Within PBE, Ga₂S₂Te [I4₁md] (remark: without LO-TO splitting) is found to have an ω_max(Γ) of 357 1/cm.

CuCo7 [P4/mmm] was studied in PBE, where its total magnetic moment per atom equals 1.41 μB/atom.

Gd₂Co₂AlAs [P4mm] was studied in WC, where its total magnetic moment per atom equals 2.47 μB/atom.

Within r2SCAN, HfZr [P6̄m2] (-3% biaxial strain in the (0001) plane) is found to have a lowest optical phonon frequency at Γ (imaginary shown as negative) of 85.91 1/cm.

SiO₂ (silica) [Pccn] was studied in r²SCAN0, where its calculated band gap E_g equals 8.65 eV. In the lab, SiO2 (phase not stated) shows a band gap of 9.0 eV (indirect).

Within HSE06, ScAlN2 [R-3m] (+1% uniaxial strain along [11-20]) is found to have a calculated band gap E_g of 1.90 eV.

SrAl₂HfO₆ [Imm2] was studied in SevenNet-0 (machine-learned potential), where its lowest optical phonon frequency at Γ (imaginary shown as negative) equals -181.8 1/cm.

SiGe5P8 [Pm] was studied in PBEsol, where its density equals 3.409 g/cc, its average nearest-neighbor distance equals 2.306 angstrom, its a-axis lattice constant equals 9.690 angstrom, its length of lattice vector b equals 3.740 angstrom, its length of lattice vector c equals 9.831 angstrom and its β (conventional cell) equals 119.1 degrees.

Rb₂NaCrF₆ [Fm3̄m] was studied in SevenNet-l3i5 (machine-learned potential), where its G_Hill equals 21.92 GPa, its VRH-averaged elastic modulus E equals 55.10 GPa, its C11 equals 67.98 GPa, its C12 equals 22.66 GPa and its C44 equals 21.44 GPa.

Cd₂HgZn₂S₅ [Cm] (+1% uniaxial strain along [010], other dimensions held) was studied in Stillinger-Weber (force field), where its energy relative to the unstrained structure equals 0.903 meV per atom and its uniaxial stress (tension positive) equals 1.292 GPa.

YNi₃ [Pm3̄m] was studied in r2SCAN, where its Debye characteristic temperature from elastic data equals 369.9 K.

Na₃Fe₃PdO₈ [R3̄m] was studied in PET-OMat-S (machine-learned potential) (remark: not the ground state), where its volume equals 11.8 Å^3/atom.